Calculated properties

DFT-r2SCAN predicts that the recoil ejection of SiBr3 from the surface of bare buckled-dimer Si(100)-p(2×2) + Br (13.5 nm⁻²) (whole SiBr3 group kicked along the outward surface normal, 1 Si–Si bond to the surface, group's Si atom 2.04 Å below the topmost atom, 1.18 nm² cell, 0 K) (remark: on a coarse k-mesh that may miss the band edges) has a computed pre-recoil slab bandgap of 1.79 eV.
DFT-r2SCAN predicts that the recoil ejection of Cl from the surface of chlorinated α-Al2O3(0001), with 5.1 terminal Cl and 5.1 bridging OH per nm² (PKA: outermost Cl with 1 Cl–Al bond to the surface, direction: outward normal, cell: 1.37 nm², temperature: 0 K) (remark: on a coarse k-mesh that may miss the band edges) has a computed pre-recoil slab bandgap of 6.02 eV.
DFT-r2SCAN predicts that the recoil ejection of O from the surface of rearranged form of fluorinated β-Ga2O3(010), with terminal F and bridging F (O recoil perpendicular to and away from the surface, site 3.01 Å below the outermost atom, 4 O–Ga surface bonds, cell area 1.37 nm², 0 K) (remark: on a coarse k-mesh that may miss the band edges) has a computed pre-recoil slab bandgap of 3.38 eV.